With rev-vdW-DF2, we obtain for the Ag(Mg) defect in tetragonal MgCuIn4 (No. 140) (1/4 substitution) (remark: doubtful: it includes the strain energy of another functional's geometry) an energy of substitution of 0.09 eV.
Calculations on the Mg(Ge) defect in trigonal niobium digermanide (NbGe2) (No. 153) (1/18 substitution) with HSE06 yield an energy of substitution of 0.54 eV.
With r²SCAN+SOC, we obtain for the Au(Pd) defect in hexagonal BaPd2Cu3 (No. 191) (1/12 substitution) (remark: doubtful: it includes the strain energy of another functional's geometry) an energy of substitution of -0.11 eV.
With PET-OMat-S (machine-learned potential), we obtain for the S(P) defect in triclinic In2GaPAs2 (No. 1) (1/6 substitution) an energy of substitution of -0.39 eV.
With r²SCAN+SOC, we obtain for Bi substituting for Hf (3-fold site) in Sc2Hf3N4 (P-3m1) (1 in 12) (remark: doubtful: it includes the strain energy of another functional's geometry) an energy of substitution of 3.13 eV.
With r²SCAN+rVV10, we obtain for the Ru(Rh) defect in trigonal RhAuSn2 (No. 164) (1/9 substitution) an energy of substitution of 1.00 eV.
Calculations on Fe substituting for Sn in Au5Sn (R32) (1 in 4) with LDA (remark: doubtful: it includes the strain energy of another functional's geometry) yield an energy of substitution of 1.40 eV.
With vdW-DF, we obtain for the Cu(Ag) defect in tetragonal YAgIn5 (No. 123) (1/4 substitution) (remark: doubtful: it includes the strain energy of another functional's geometry) an energy of substitution of 0.09 eV.